Calculated properties

formula & symmetry & system & functional & remark & result \\
\hline
Al-terminated NiAl(100): AlH₃(N(CH₃)₃)* -> AlH₂(N(CH₃)₃)* + H* & - & - & RPBE//rev-vdW-DF2 & - & activation barrier from the adsorbed reactant 0.51 eV; energy of the transition state relative to the gas-phase reactant -1.43 eV \\
InGaZnO₄ in the amorphous state & - & reaction Zn-O + NH3 → Zn-NH2 + H-O of one molecule with one Zn-O bond, at one 1.97 Å bond picked for a low transition state, with the attacked Zn bonded to 5 O, and the leaving O to 2 Zn, 1 Ga and 1 In at angles of 91°, 104° and 148° to the bond & r2SCAN+rVV10 & this method missed its lab check on reaction energies; a learned potential made the glass; other bonds change too; the search is unsure in glasses with a metal; the attacked bond doesn't fully break; includes a lasting rearrangement of the glass & free energy of reaction (each gas at 1 bar, 25 °C) 0.26 eV; free energy of reaction (each gas at 1 bar, 400 °C) 0.91 eV; free energy of reaction (each gas at 1 bar, 900 °C) 1.74 eV \\
amorphous ternary oxide containing indium and gallium in a mole ratio of 1 to 5 & - & O atom (bonded to 1 In and 2 Ga; 3.12 Å from the defect) (the lower in coupling of 2 such) at interstitial H (charge -1; as a hydroxyl; nearest metals Ga at 2.4 Å, In at 2.6 Å, Ga at 2.7 Å, Ga at 2.9 Å and Ga at 2.9 Å) & HSE06 on r2SCAN geometries & such values missed their lab check; a learned potential made the glass; metals trap two of the electrons, and in HSE06 such forms are almost never as stable as charge +1 & quadrupole coupling C_Q of ¹⁷O 3.12 MHz \\
B-niobium pentoxide & C2/c & tin replacing niobium & DD-RSH-CAM & this method missed its lab check & transition level above valence band (+1/0) 1.47 eV; transition level below conduction band (+1/0) 3.34 eV \\
NO on Si₀.₅Ge₀.₅(100) whose Si–Ge dimers carry OH on Si and H on Ge, alternating sides along the row & - & coverage 0.82 per nm², reacted: its N on 1 Ge and 1 Si, inserted into a surface bond, and in the surface 1 Ge-Si bond opened & ωB97M-V//r2SCAN+rVV10 & not checked against measurements; one random arrangement of the alloy; other products may be lower & reactive adsorption energy from the gas (negative if exothermic) -1.30 eV \\
amorphous InGaZnO₄ capped with amorphous Al₂O₃ & - & added F atom (bonded to 2 Al at 1.89 to 1.90 Å and 1 In at 2.40 Å; 0.7 Å into the amorphous Al2O3 from the interface) at an O vacancy with added 2 F (charge 0; 0.5 Å into the amorphous Al2O3 from the interface) in a stack & PBEsol ΔSCF on HSE06 geometries & atoms' shifts narrowly missed their lab check; one small model of the interface; includes a wider rearrangement of the stack; atoms move off their sites & core-level F 1s binding energy (on a scale that puts the mean O 1s line of the amorphous Al2O3 at 531 eV, calibrated to one measured line of each element) 685.97 eV \\
amorphous SiO₂ surface carrying 4.1 × 10¹⁴ OH/cm² & - & band of the Si-O stretch of OH bonded to Si (mixed with the motion of the slab's own bonds; one mode per cell) at the reacting site after the step O-H* + (O)2Hf(C5H5)(NMe2)* → (O)3Hf(C5H5)* + HNMe2 (earlier: HfCp(NMe2)3 binds at O-H and loses NMe2 as HNMe2, then the grafted group loses NMe2 as HNMe2 to another O-H), cell area 1.5 nm² & rev-vdW-DF2 & not checked against measurements; one small patch, and a learned potential made the glass; the product may have lower forms & infrared intensity (per cell, field normal to the surface) 0.7 km/mol \\
H_i in a-In-Sn-Zn-O (In:Sn:Zn = 3:1:2) & - & average of all samples & DD-PBE0 & a learned potential made the glass; not checked against measurements; some of its traps are shallow in r2SCAN, and may ionise in a larger cell & transition level below conduction band (+1/-1, between each charge's most stable site) -0.45 eV \\
niobium & Im3̄m & Cl on an interstitial site at the 90° (edge) 1/2⟨111⟩ dislocation, b = 1/2⟨111⟩, line direction ⟨112⟩, slip plane (110), defect spacing of 8.0 Å along the line & RPBE on PBEsol geometries & the same calculation in r2SCAN missed its lab check in other metals & binding energy to the dislocation (positive if they attract) 1.17 eV \\
intermediate in the aqueous oxidation of the Si-H bond of Si-H at a corner of a ten-atom cage cut from silicon and capped with H, as on a (111) face (a cluster model of silicon) by H2O2 with NH3 & - & 3 further explicit waters, etchant at 1 mol/L, its parts already together, multistep oxidation; at this point: adduct & ωB97M-V/SMD//B3LYP-D4 & - & Si-H Wiberg bond order (bond to the leaving group) 0.89; intrinsic atomic orbital charge on the central Si 0.32 e; intrinsic atomic orbital charge on the leaving H -0.14 e; Si-O Wiberg bond order (new bond) 0.30 \\
wurtzite GaN & P63mc & B on Ga's site next to interstitial Be, charge +2, Cs symmetry, local vibrational mode: the 13th highest of 13, mostly of atoms other than the defect's B and Be, in a phonon gap & DFT-r2SCAN & - & share of the mode's kinetic energy (on an N 1.56 Å from the defect's B) 0.11; share of the mode's kinetic energy (on an N 1.55 Å from the defect's B) 0.09; share of the mode's kinetic energy (on an N 1.46 Å from the defect's B) 0.08; share of the mode's kinetic energy (on a nearby Ga) 0.07; share of the mode's kinetic energy (on the defect's B) 0.06; share of the mode's kinetic energy (on the defect's Be) 0.04 \\
monoclinic hafnium oxide & P2₁/c & complex formed by nitrogen replacing oxygen and nitrogen replacing oxygen, O sites: CN = 3 to Hf, d_avg = 2.08 Å, and CN = 3 to Hf, d_avg = 2.08 Å, M = 1 μB (q = +1), 0 μB (q = 0) & DD-r2SCAN & it has rearranged away from the named sites; one charge is never the lowest (negative U); the host also self-traps holes; such values missed their lab check & emission width at 0 K (hole capture at charge 0) 0.55 eV \\
corundum (alumina) & - & complex formed by a vacant aluminum site and magnesium replacing aluminum, lowest-energy structure taken separately for each charge & DFT-HSE06 & the spin is unsure; the pair may not be bound; the supercell may bias an open shell's anisotropy; its two charges lie on unlike sites or axes; not checked against measurements & transition level above the valence band top at a hydrostatic volume change of -1.5% (-1/-2) 1.880 eV; transition level above the valence band top at a hydrostatic volume change of +1.5% (-1/-2) 1.712 eV; transition level above the valence band top at -2% biaxial strain in the (001) plane (-1/-2) 1.664 eV; transition level above the valence band top at -1% strain under uniaxial stress along [100] in the most favourable orientation (-1/-2) 1.800 eV; transition level above the valence band top at +1% strain under uniaxial stress along [100] in the most favourable orientation (-1/-2) 1.781 eV \\
amorphous InGaZnO_x (In/Ga/Zn molar ratio 5/1/6) & - & O atom (bonded to 2 In and 1 Ga; 1.80 Å from the defect) at interstitial H (charge +1; as a hydroxyl; nearest metals Ga at 2.4 Å, In at 2.6 Å, Zn at 2.9 Å, In at 3.1 Å and In at 3.2 Å) & DFT-r2SCAN & not checked against measurements; a learned potential made the glass; without the cell's charged background, about 0.2 eV higher per unit of positive charge; with the core hole its sign may differ & initial-state O 1s binding-energy shift (relative to its element's mean in the defect-free film) 0.04 eV; initial-state O 1s binding-energy shift (relative to the same atom without the defect) -0.03 eV \\
gallium arsenide & - & complex formed by a vacant arsenic site and zinc replacing gallium, charge -1, spin 1/2, about Cs symmetry, nucleus: As with 4 Ga at 2.45 to 2.49 Å, 2.49 Å from the atom with the most spin & r2SCAN on HSE06 geometries & this charge is never the stable one & quadrupole coupling eQVzz/h of ⁷⁵As 23.3 MHz; net spin on the atom (in its Voronoi cell) 0.054 electrons \\
monoclinic ZrO2 & P21/c & C on O's site next to Ta on Zr's site, charge -1, on the O site with 4 Zr at 2.15 to 2.27 Å, atom: O with 2 Zr at 2.03 to 2.05 Å and 1 Ta at 2.24 Å, 2.2 Å from the defect & DFT-r2SCAN & - & Bader charge of O (ground state) -1.29 e; change in the Bader charge of O (from the perfect crystal) 0.01 e \\
pristine RuAl(110) & - & ordered monolayer of the thiol C12H26S (R-SH → RS* + ½ H2, R = dodecyl), molecular coverage 3.99 nm⁻², 1 per periodic cell & r2SCAN+rVV10 on rev-vdW-DF2 geometries & this kind of calculation missed its lab check; r2SCAN+rVV10's magnetism here may be an artefact; such changes were mostly too negative & change in work function on coating -1.26 eV \\
niobium arsenide & I4₁md & self-supporting film (orientation (100), thickness 0.69 nm), 4 atomic layers thick, top surface covered by an ordered fluorine overlayer at 2.4 atoms nm⁻², T = 300 K, current ∥ [010] & PBEsol + non-self-consistent spin-orbit coupling on rescaled r2SCAN geometries & not checked against measurements; a slightly lower magnetic state may exist & ballistic conductance per width (Fermi level shifted by -0.2 eV) 3.82 G₀/nm; ballistic conductance per width (Fermi level shifted by -0.1 eV) 2.99 G₀/nm; ballistic conductance per width (Fermi level shifted by +0.1 eV) 3.40 G₀/nm; ballistic conductance per width (Fermi level shifted by +0.2 eV) 2.94 G₀/nm \\
Al3 Ir1 & P6₃/mmc & free-standing [0001] NW (diameter 0.82 nm), modeled as a periodic Al₂₀Ir₇ cell of 27 atoms & PBEsol on rescaled r2SCAN geometries & not checked against measurements; partly reconstructed from the ideal cut & excess energy over the bulk crystal (0 K, surplus atoms referred to Ir metal) 0.777 eV/atom; excess energy per nominal surface area (0 K, surplus atoms referred to Ir metal) 1.68 J/m² \\
gaseous In(dmp) & - & name: (3-dimethylaminopropyl)indium & G0W0@ωB97X-D3(BJ)//ωB97X-D3(BJ) & not checked against measurements & binding energy of occupied level 8 (counted from the highest, with levels of like energy grouped) 13.7 eV; binding energy of occupied level 9 (counted from the highest, with levels of like energy grouped) 14.4 eV; binding energy of occupied level 10 (counted from the highest, with levels of like energy grouped) 14.9 eV; binding energy of occupied level 11 (counted from the highest, with levels of like energy grouped) 15.9 eV; binding energy of occupied level 12 (counted from the highest, with levels of like energy grouped) 16.7 eV; binding energy of occupied level 13 (counted from the highest, with levels of like energy grouped) 18.6 eV \\
amorphous InGaZnO_x (In/Ga/Zn molar ratio 3/2/1) & - & In atom (neighbours O at 2.05, 2.11, 2.13, 2.13 and 2.64 Å; nearest metal In at 3.21 Å; 2.4 Å from the defect) at an O vacancy (charge +2; the missing O was bonded to 2 In, 1 Ga and 1 Zn; nearest metals In at 2.4 Å, In at 2.5 Å, Ga at 2.6 Å, Zn at 2.9 Å and Zn at 3.0 Å) & DFT-r2SCAN & such values missed their lab check, which had only other elements; a learned potential made the glass & quadrupole coupling C_Q of ¹¹⁵In -257 MHz; field-gradient asymmetry η 0.41 \\
3C-silicon carbide & - & manganese replacing silicon, total spin moment of 4 μB in the -1 charge state and 5 μB in the -2 charge state & DFT-HSE06 & - & transition level above valence band (-1/-2) 2.14 eV; transition level below conduction band (-1/-2) 0.09 eV \\
amorphous InGaZnO_x (In/Ga/Zn molar ratio 2/3/1) & - & O atom (bonded to 1 In, 1 Ga and 1 Zn; 2.56 Å from the defect) at interstitial H (charge +1; as a hydroxyl; nearest metals Zn at 2.5 Å, Ga at 2.6 Å, In at 2.6 Å, In at 2.7 Å and In at 2.7 Å) & LAK on r2SCAN geometries & such values missed their lab check; a learned potential made the glass & quadrupole coupling C_Q of ¹⁷O 4.74 MHz \\
reaction Ir(hfac)(CO)2(g) + 9/2 H2(g) + 3/2 O2(g) → Ir(s) + CF3CHO(g) + CO2(g) + 3 CO(g) + CH4(g) + H2O(g) + 3 HF(g) & - & hfac: hexafluoroacetylacetonate & RPBE//rev-vdW-DF2 & this method missed its lab check, putting depositions too far uphill & electronic reaction energy -7.17 eV; reaction free energy with each gas at 1 bar (200 °C) -9.48 eV; reaction free energy with each gas at 1 bar (300 °C) -10.05 eV; reaction free energy with each gas at 1 bar (400 °C) -10.60 eV \\
otherwise hydrogen-covered silicon (110) face & - & band of the antisymmetric deformation of GeH3 bonded to Si (4 modes per cell) at the reacting site after the step Ge2H6(g) → GeH3* + GeH3* (at two top atoms that face each other across a trough (bare Si and bare Si)), cell area 1.3 nm² & DFT-PBEsol & not checked against measurements; the product may have lower forms; rough, from few k-points & infrared intensity (per cell, summed over both in-plane directions) 220 km/mol \\
SiH2CH3 adsorbed on Ru/Si-terminated CsCl-type RuSi(110) precovered with 14.4 Si per nm² & - & 0.97 nm² cell & optB88-vdW//rev-vdW-DF2 & the same calculation in rev-vdW-DF2 missed its lab check on clean surfaces; the surface itself rearranges & formation energy (against CH4(g), SiH4(g) and H2(g)) -0.34 eV; change in adsorption energy from the clean surface (positive if weaker) 0.71 eV \\
bare MgO(100) & - & one impact of a neutral 50 eV Ar atom, incident along the normal, aimed at a point 0.1 Å from the highest atom, which is O, on a line that passes 0.09 Å from O at the top and 0.10 Å from Mg 2.1 Å below the top, slab at 0 K & r2SCAN molecular dynamics & not checked against measurements; one trajectory, not a mean & kinetic energy of the reflected Ar 4.76 eV; share of its energy that the reflected Ar keeps 9.5 %; exit angle of the reflected Ar (from the normal) 24 degrees; scattering angle of the reflected Ar (from its incident direction) 156 degrees \\
the reaction MoO2Br2* → MoO2Br* + Br* on Si-terminated tetragonal MoSi2(112) precovered with 7.3 H per nm² & - & 1.24 nm² cell & harmonic transition-state theory on RPBE//rev-vdW-DF2 & the saddle has no imaginary mode on a rigid slab; the surface itself rearranges; the layer rearranges into a higher form than its reference, and a lower one may exist; may be too fast, as any rise to the separated fragments isn't counted & log10 of the reaction probability per collision from the gas (300 °C, if the layer doesn't block it) -6.7 \\
antipolar orthorhombic (Pbca) HfO2 with Gd on 12.5% of the cation sites and compensating vacancies on 3.12% of the O sites & - & clamped to the polar phase's (111) plane at 0% biaxial strain, in its own lowest orientation, one quasi-random Hf28Gd4O62 cell & DFT-PBEsol & not checked against measurements & shortest edge of the pseudocubic cell 5.051 Å; middle edge of the pseudocubic cell 5.120 Å; longest edge of the pseudocubic cell 5.229 Å \\
single Cl atom on suspended graphene containing a 21.8° pentagon-heptagon tilt grain boundary & - & at the maximum of the minimum-energy path through the sheet & r2SCAN+rVV10 & bonds of the sheet break open & distance from the sheet's mid-plane 0.17 Å; Bader charge of Cl -0.14 e; magnetic moment in the PAW sphere of Cl 0.00 μB; shortest distance from the guest Cl to the sheet's C 1.59 Å; largest displacement of an atom of the sheet 1.76 Å; deformation energy of the sheet 7.89 eV \\
bare Ni(111) & - & C atom (in C5MoO5; bonded to O and Mo; one of 2 alike) of reacted Mo(CO)6 (split into C5MoO5 (on Ni) and CO (on Ni)), coverage 1.20 per nm² & r2SCAN ΔSCF on r2SCAN+rVV10 geometries & its lab check passed, but had no case like this; other products may be lower & core-level C 1s binding energy (from the Fermi level, calibrated to one measured line) 285.60 eV \\
CH₃OH adsorbed on the (101̄5) surface of ruthenium precovered with 1.2 dmbd per nm² & - & 1.69 nm² cell, dmbd: 2,3-dimethylbutadiene & r2SCAN+rVV10//rev-vdW-DF2 & the same calculation in rev-vdW-DF2 missed its lab check on clean surfaces & adsorption energy (negative if bound) -1.10 eV \\